compound; system; functional; remark; ¹⁷O quadrupolar coupling constant C_Q [MHz]
low-density a-InGaZnO₄ (ρ = 4.75 g/cm³); "O atom (bonded to 3 In and 1 Zn; 3.71 Å from the defect) at an O vacancy holding one H (charge -1; as H on metal; the missing O was bonded to 1 In, 1 Ga and 1 Zn; nearest metals In at 2.0 Å, Zn at 2.0 Å, Ga at 2.0 Å, Ga at 3.0 Å and Zn at 3.7 Å)"; HSE06 on r2SCAN geometries; "such values missed their lab check; a learned potential made the glass; it may ionize in a larger cell; metals trap two of the electrons, and in HSE06 such forms are almost never as stable as charge +1"; -2.64